First-principles data

- Li2HgSiSTe3 [Cm]: DFT-PBEsol (remark: without LO-TO splitting) highest-frequency Γ mode without LO–TO splitting 490 cm^-1
- Sc4PbAsTe2 [P2/m]: DFT-HSE06 (remark: without LO-TO splitting) highest-frequency Γ mode without LO–TO splitting 246 cm^-1
- MoCo4Ga3 [P4/mmm]: PET-OMat-S (machine-learned potential) (remark: without LO-TO splitting) highest-frequency Γ mode without LO–TO splitting 253 cm^-1
- Cs2CeBr6 [P-3m1]: PET-OMat-S (machine-learned potential) (remark: without LO-TO splitting) highest-frequency Γ mode without LO–TO splitting 187 cm^-1
- Sc2In3YN6 [P3m1]: N12 (remark: without LO-TO splitting) highest-frequency Γ mode without LO–TO splitting 594 cm^-1
- Ca3Mg2Au2P4 [P-3m1]: DFT-PBEsol (remark: without LO-TO splitting) highest-frequency Γ mode without LO–TO splitting 324 cm^-1
- GaIn4AsSb4 [Cm]: MACE-MPA-0 (machine-learned potential) (remark: without LO-TO splitting) highest-frequency Γ mode without LO–TO splitting 200 cm^-1
- ReNiSn [F-43m]: DFT-PBEsol (remark: without LO-TO splitting) highest-frequency Γ mode without LO–TO splitting 238 cm^-1
- Ba4CuAgSi6 [Fmm2]: DFT-r2SCAN (remark: without LO-TO splitting) highest-frequency Γ mode without LO–TO splitting 408 cm^-1
- AlB2-type CrB2 [P6/mmm], +1.5% biaxial strain in the (0001) plane: DFT-r2SCAN (remark: doubtful; without LO-TO splitting) highest-frequency Γ mode without LO–TO splitting 832 cm^-1
- Ir2CuAl4 [R-3m]: SevenNet-0 (machine-learned potential) (remark: without LO-TO splitting) highest-frequency Γ mode without LO–TO splitting 292 cm^-1
- V3Mn4Ga [R-3m]: MACE-MPA-0 (machine-learned potential) (remark: without LO-TO splitting) highest-frequency Γ mode without LO–TO splitting 284 cm^-1
- GeSb2Se2Te2 [R-3m]: DFT-PBEsol (remark: without LO-TO splitting) highest-frequency Γ mode without LO–TO splitting 171 cm^-1
- Pd3Al [P6_3/mmc]: DFT-HSE06 (remark: without LO-TO splitting) highest-frequency Γ mode without LO–TO splitting 240 cm^-1
- CoAlNO [Pmc21]: MACE-MPA-0 (machine-learned potential) (remark: not the ground state; without LO-TO splitting) highest-frequency Γ mode without LO–TO splitting 631 cm^-1
- Hf2ZrNiSi4 [Pmm2]: PET-OMat-S (machine-learned potential) (remark: without LO-TO splitting) highest-frequency Γ mode without LO–TO splitting 385 cm^-1